At the r2SCAN level, GaRh2YCa (space group Imm2) shows a bulk modulus of 97 GPa. According to r2SCAN, SrAgGe (space group P-6m2) has a bulk modulus of 47 GPa. According to r2SCAN, Sn2Al3RhSc3 (space group P-62m) has a bulk modulus of 94 GPa. According to r2SCAN, MgYLa2C (space group P4/mmm) has a bulk modulus of 54 GPa. At the r2SCAN level, InRh4La2Sb3 (space group P-4m2) shows a bulk modulus of 121 GPa. At the r²SCAN+U level, Cs2U3H4P6O20 (space group C2/m) shows a bulk modulus of 33 GPa. At the r²SCAN+rVV10 level, La4CN (space group P2/m) shows a bulk modulus of 41 GPa. At the r²SCAN+rVV10 level, UOBr4 (space group I4/m) shows a bulk modulus of 21 GPa.